Crystal	System	Theory	Remark	Result
indium-doped tetragonal HfO2 (space group P42/nmc) with In on 18.8% of its cation sites and compensating vacancies on 4.69% of its O sites	stress-free, one quasi-random Hf26In6O61 cell	hybrid DFT (HSE06)	the same calculation in r2SCAN+rVV10 missed its lab check; the tetragonal cell is distorted, and is tetragonal only on average	mean static permittivity (at fixed strain) 23.5; lowest principal static permittivity (at fixed strain) 21.5; middle principal static permittivity (at fixed strain) 23.3; highest principal static permittivity (at fixed strain) 25.7
HfO2:(Al,Nb) in the polar Pca2₁ phase, on 3.12% and 3.12% of cation sites respectively	stress-free, one quasi-random Hf30AlNbO64 cell	DFT (r2SCAN)	-	mean static permittivity (at fixed strain) 22.6; static permittivity along the long axis a (at fixed strain) 19.5; static permittivity along b (at fixed strain) 24.7; static permittivity along the polar axis c (at fixed strain) 23.6
scandium-doped tetragonal HfO2 (space group P42/nmc) with Sc on 6.25% of its cation sites and compensating vacancies on 1.56% of its O sites	stress-free, one quasi-random Hf30Sc2O63 cell	DFT (LDA)	the same calculation in r2SCAN+rVV10 missed its lab check; functionals disagree widely	mean static permittivity (at fixed strain) 48.2; lowest principal static permittivity (at fixed strain) 19.5; middle principal static permittivity (at fixed strain) 60.5; highest principal static permittivity (at fixed strain) 64.5
lanthanum-doped tetragonal Hf0.5Zr0.5O2 (space group P42/nmc) with La on 6.25% of its cation sites and compensating vacancies on 1.56% of its O sites	clamped to the polar phase's (111) plane at -2% biaxial strain, in its own lowest orientation, one quasi-random Hf15Zr15La2O63 cell	r²SCAN+rVV10	this method missed its lab check; the tetragonal cell is distorted, and is tetragonal only on average	mean static permittivity (at fixed strain) 27.5; static permittivity normal to the film (at fixed strain, with its fourfold axis at about 55° to the film's normal) 26.5; lowest principal static permittivity (at fixed strain) 19.5; middle principal static permittivity (at fixed strain) 29.3; highest principal static permittivity (at fixed strain) 33.6
monoclinic (P21/c) HfO2 with Ce on 9.38% of the cation sites	stress-free, one quasi-random Hf29Ce3O64 cell	r²SCAN+rVV10	-	mean static permittivity (at fixed strain) 18.7; lowest principal static permittivity (at fixed strain) 15.7; middle principal static permittivity (at fixed strain) 19.3; highest principal static permittivity (at fixed strain) 21.1
polar o-Hf0.5Zr0.5O2 co-doped with cation-site Y (6.25%) and anion-site F (3.12%)	stress-free, one quasi-random Hf15Zr15Y2O62F2 cell	r²SCAN+rVV10	-	mean static permittivity (at fixed strain) 22.4; static permittivity along the long axis a (at fixed strain) 19.6; static permittivity along b (at fixed strain) 23.8; static permittivity along the polar axis c (at fixed strain) 23.7
Lu-doped monoclinic ZrO2 (P21/c) with Lu on 6.25% of cation sites and charge-compensating vacancies on 1.56% of O sites	clamped to the polar phase's (001) plane at -2% biaxial strain, in its own lowest orientation, one quasi-random Zr30Lu2O63 cell	DFT (PBEsol)	not checked against measurements	mean static permittivity (at fixed strain) 19.2; static permittivity normal to the film (at fixed strain, with its long axis along the film's normal and its twofold axis in the film's plane) 16.4; mean optical permittivity 5.26; lowest principal static permittivity (at fixed strain) 16.2; middle principal static permittivity (at fixed strain) 20.1; highest principal static permittivity (at fixed strain) 21.2
Pca21-phase HfO2 with Zr on 50% of cation sites, the Zr dopants taking adjacent cation planes normal to the polar phase's c axis in succession	stress-free, Hf16Zr16O64 cell	r²SCAN+rVV10	-	mean static permittivity (at fixed strain) 22.9; static permittivity along the long axis a (at fixed strain) 20.0; static permittivity along b (at fixed strain) 24.9; static permittivity along the polar axis c (at fixed strain) 23.7
magnesium-doped tetragonal HfO2 (space group P42/nmc) with Mg on 6.25% of its cation sites and compensating vacancies on 3.12% of its O sites	stress-free, one quasi-random Hf30Mg2O62 cell	hybrid DFT (HSE06)	the same calculation in r2SCAN+rVV10 missed its lab check; the tetragonal cell is distorted, and is tetragonal only on average	mean static permittivity (at fixed strain) 36.6; lowest principal static permittivity (at fixed strain) 19.0; middle principal static permittivity (at fixed strain) 30.1; highest principal static permittivity (at fixed strain) 60.9
polar orthorhombic Hf0.5Zr0.5O2 (space group 29) with cation-site Mn at 3.12% and compensating O vacancies on 1.56% of the O sublattice	stress-free, one quasi-random Zr16Hf15MnO63 cell	DFT (LDA)	-	mean static permittivity (at fixed strain) 22.9; static permittivity along the long axis a (at fixed strain) 20.1; static permittivity along b (at fixed strain) 24.6; static permittivity along the polar axis c (at fixed strain) 24.1
gallium-doped tetragonal ZrO2 (space group P42/nmc) with Ga on 6.25% of its cation sites and compensating vacancies on 1.56% of its O sites	clamped to the polar phase's (111) plane at -1% biaxial strain, in its own lowest orientation, one quasi-random Zr30Ga2O63 cell	DFT (LDA)	the same calculation in r2SCAN+rVV10 missed its lab check; functionals disagree widely	mean static permittivity (at fixed strain) 36.4; static permittivity normal to the film (at fixed strain, with its fourfold axis at about 55° to the film's normal) 41.0; lowest principal static permittivity (at fixed strain) 21.0; middle principal static permittivity (at fixed strain) 38.1; highest principal static permittivity (at fixed strain) 50.1
La+V co-substituted ZrO2 with the tetragonal P42/nmc structure (cation-site fractions: 6.25% La, 6.25% V)	stress-free, one quasi-random Zr28La2V2O64 cell	DFT (LDA)	the same calculation in r2SCAN+rVV10 missed its lab check	mean static permittivity (at fixed strain) 35.7; lowest principal static permittivity (at fixed strain) 28.9; middle principal static permittivity (at fixed strain) 32.1; highest principal static permittivity (at fixed strain) 46.0